Calculated properties

Formula & Space group & System & Theory & Remark & Mean distance from Al to 2 O neighbours (for the defect's Al, 84-site cell, one k-point) [Å] & Net spin moment [μB] \\
\hline
InGaZnO4 & P2/m & Al on Zn's site next to interstitial O, Ga and Zn ordered in rows, charge -1, C1 symmetry & DFT-r2SCAN & further local modes may be missing & 1.770 & 0 \\